Simulation summary

crystal	symmetry	system	functional	result
Cl6 Cr1 Mg1 Na1	P3̄1c, no. 163	-	r²SCAN+U	site-resolved magnetic moment (Cr) 2.75 μ_B
KTlZnCl4	P21/m	-	r²SCAN+rVV10	mean Bader charge on potassium atoms 0.87 e; mean Bader charge on thallium atoms 0.79 e; mean Bader charge on zinc atoms 1.14 e; mean Bader charge on chlorine atoms -0.70 e
La2 Mn1 Ni1 Si4	Amm2, no. 38	-	r²SCAN	shear modulus μ 63.3 GPa; E-modulus 157 GPa; Poisson ratio 0.24; density 5.56 g/cm^3; incompressibility K 99.9 GPa; AU 0.15
In2 La3 Zn2	C2/m, no. 12	-	r²SCAN	distance between nearest zinc atoms 2.51 Å; dNN(Zn–In) 2.81 Å; dNN(La–Zn) 3.18 Å
CaMg30CrO32	P4/mmm	-	r²SCAN+U	number of 3d electrons per chromium atom in filled states 4.5; occupied Cr 3d band centre relative to the VBM -2.70 eV; number of 2p electrons per oxygen atom in filled states 5.5; occupied O 2p band centre relative to the VBM -5.63 eV
B2 Ca3 S6	C2/c, no. 15	-	r²SCAN	computed band gap Eg 2.55 eV
Ag2 Ca8 Ga1	Cm, no. 8	-	r²SCAN	number of 4d electrons per silver atom in filled states 9.9; occupied Ag 4d band centre relative to EF -5.09 eV; number of 4s electrons per gallium atom in filled states 1.7; occupied Ga 4s band centre relative to EF -5.79 eV; number of 4p electrons per gallium atom in filled states 3.8; occupied Ga 4p band centre relative to EF -1.16 eV
MgNiP	P-62m	-	r²SCAN	average Bader volume per Mg atom 5.2 Å³; average Bader volume per Ni atom 13.2 Å³; average Bader volume per P atom 21.7 Å³
MgSnTeO6	P-31c	-	r²SCAN	Te-site Vzz 0.87 ×10²¹ V/m²; tellurium electric field gradient (EFG) asymmetry parameter 0.00; O-site Vzz 13.1 ×10²¹ V/m²; oxygen electric field gradient (EFG) asymmetry parameter 0.69; O quadrupolar coupling constant CQ (absolute value) 8.14 MHz; highest-frequency O NQR line 2.26 MHz
C₁₄H₈N₂O₉Ru₃	P1̄, no. 2	-	r²SCAN+rVV10	distance to the convex hull 264 meV/atom; cohesive energy 5.46 eV per atom; density 2.41 g/cm^3
Mg4 Sn2 Sr1	P4₂/mnm, no. 136	119Sn nuclear gamma resonance (NGR) spectrum	r²SCAN	Sn Mössbauer isomer shift with respect to CaSnO₃ or SnO₂ 1.91 mm/s; Sn quadrupole splitting -0.76 mm/s; Sn-site Vzz 9.17 ×10²¹ V/m²; tin electric field gradient (EFG) asymmetry parameter 0.05
Tl10Hg3Cl16	I4/m	-	r²SCAN+rVV10 shifted to the HSE06 gap	no(589 nm) 2.22; refractive index at 589 nm for light polarized along c 2.24